Task: estimate the PET-OMAD-S (machine-learned potential) result for ZnCuPt2 (space group No. 139).
Answer: bulk modulus 195 GPa

Task: estimate the DFT (PBEsol) result for Mn2LaGeSi (space group No. 107) (+0.5% equibiaxial strain in (001)).
Answer: energy relative to the unstrained cell 0.429 meV/atom and mean in-plane stress, positive in tension 0.946 GPa

Q: What does DFT (PBEsol) give for CrLiKO4 (space group No. 82) ((001) biaxial strain, ε∥ = +2%, ε⊥ = 0) (remark: doubtful)?
A: The mean electron mass is 4.54 electron masses.

Measurements on AlNaSiO4 (nepheline, P63) find a formation enthalpy of -2110.3 kJ/mol, or -3.1245 eV/atom (single crystal).
Task: estimate the DFT (LDA) result for AlNaSiO4 (space group No. 82) (remark: doubtful: it includes the strain energy of another functional's geometry).
Answer: energy of formation -3.05 eV per atom

Task: estimate the PET-OMat-S (machine-learned potential) result for Ni2MnTa (space group No. 139).
Answer: bulk modulus 154 GPa

Q: What does DFT (PBEsol) give for AlZn2Y (space group No. 194) (same cell size and shape as YPd2Al)?
A: The elastic constant C33 is 107.8 GPa, the elastic constant C44 is 61.00 GPa, the Poisson's ratio (Hill average) is 0.256, the longitudinal speed of sound in a polycrystal is 5.099 km/s, the transverse speed of sound in a polycrystal is 2.921 km/s and the elastic Debye temperature is 366.8 K.

Task: estimate the DFT (r2SCAN) result for Zn3BeHg2Mg2S8 (space group No. 6).
Answer: mean distance from the Be site to its 4 nearest neighbours 2.223 Å

When GaSe (hexagonal, layered) at ambient pressure is measured, the density is 5.03 g/cm³. When GaSe (rhombohedral, 12 atoms per hexagonal cell, R3m) at ambient pressure is measured, a = 3.75, c = 23.91 Å (Se-rich, 52 to 53.5 at.% Se).
Task: estimate the HSE06+D3 result for 3R-GaSe (at a pressure of 3 GPa).
Answer: lattice constant a 3.703 Å, lattice constant c 23.07 Å, density 5.409 g/cm³, mean distance to the nearest neighbour 2.425 Å, shortest distance from Se to its first shell of neighbours 2.431 Å and longest distance from Se to its first shell of neighbours 2.433 Å

Q: What does DFT (PBEsol) give for In4BaO7 (space group No. 59) (remark: doubtful)?
A: The hole mass (harmonic mean over directions) is 4.458 m_e.

Task: estimate the PET-OMAD-S (machine-learned potential) result for TiHfCSi (space group No. 6) (+3% equibiaxial strain in (100)).
Answer: volume 14.4 Å³ per atom

Q: What does N12 give for C7H8S (space group No. 4)?
A: The mean electron mass is 1.61 electron masses.

Q: What does DFT (r2SCAN) give for FeTi4C2N3 (space group No. 160)?
A: The energy of formation is -1.20 eV per atom.

Q: What does DFT (PBEsol) give for CoOsZrHf (space group No. 216)?
A: The energy of formation is -0.46 eV per atom.

Task: estimate the DFT (r2SCAN) result for BiSn2Pd8 (space group No. 12) (ε_[100] = -1.6%, uniaxial).
Answer: density of states within about 0.4 eV of the Fermi level 0.426 states/eV per atom, energy relative to the unstrained cell 1.153 meV/atom and uniaxial stress, positive in tension -1.219 GPa

Q: What does SevenNet-l3i5 (machine-learned potential) give for InVNbC (space group No. 164)?
A: The shear modulus (Hill average) is 62.58 GPa, the Young's modulus (Hill average) is 167.1 GPa, the elastic constant C11 is 250.1 GPa, the elastic constant C12 is 116.7 GPa, the elastic constant C13 is 131.9 GPa and the elastic constant C33 is 260.4 GPa.

Q: What does PET-OMat-S (machine-learned potential) give for Sn4Ni8CaSr (space group No. 97) (+0.8% equibiaxial strain in (110))?
A: The energy relative to the unstrained cell is 0.643 meV/atom and the mean in-plane stress, positive in tension is 0.765 GPa.

Task: estimate the hybrid DFT (HSE06) result for NbTa3Cs4O12 (space group No. 229).
Answer: computed band gap 2.89 eV

Task: estimate the SOGGA result for NiRu8MoTa2 (space group No. 156) (remark: doubtful: it includes the strain energy of another functional's geometry).
Answer: energy of formation 0.11 eV per atom

Q: What does DFT (LDA) give for TiSiGe (space group Amm2)?
A: The density of states within about 0.2 eV of the Fermi level is 0.284 states/eV per atom.

Experimentally, FeNi3 (phase not stated) has a Debye temperature of 400 K (calorimetric, approximate value, specific heat).
Task: estimate the DFT (r2SCAN) result for FeNi3 (space group No. 194).
Answer: Poisson's ratio (Hill average) 0.294, longitudinal speed of sound in a polycrystal 6.276 km/s, transverse speed of sound in a polycrystal 3.392 km/s and elastic Debye temperature 509.3 K

Task: estimate the WC result for LaZn3Al (space group I4mm) (-0.8% uniaxial strain along [110]).
Answer: density of states within about 0.2 eV of the Fermi level 0.446 states/eV per atom, energy relative to the unstrained cell 0.349 meV/atom and uniaxial stress, positive in tension -0.734 GPa

Q: What does LAK give for Li9NS3 (space group No. 221)?
A: The median energy of the optical transitions is 7.737 eV.

Q: What does r2SCAN+D3(BJ) give for CsRb2Au3Sb2 (space group R-3m)?
A: The volume is 33.3 Å³ per atom.

Q: What does rev-vdW-DF2 give for AgNCO (space group No. 8)?
A: The energy of formation is 0.35 eV per atom.